1. wurtzite aluminum nitride, C$_{\mathrm{N}}$-Si$_{\mathrm{Al}}$, charge state +1, total spin 1/2, point group approx. Cs: PBEsol on HSE06 geometries N↑ − N↓ summed over all Al atoms 0.12 electrons, N↑ − N↓ summed over all C atoms 0.51 electrons, N↑ − N↓ summed over all N atoms 0.37 electrons, N↑ − N↓ summed over all Si atoms 0.01 electrons
2. α-alumina (R$\bar{3}$c, rhombohedral), Hf$_{\mathrm{Al}}$-Vac$_{\mathrm{Al}}$, q = +1, S = 3/2, approximately C1 symmetry: HSE06 (remark: the ground state is unsure) N↑ − N↓ summed over all Al atoms -0.05 electrons, N↑ − N↓ summed over all Hf atoms 0.00 electrons, N↑ − N↓ summed over all O atoms 3.05 electrons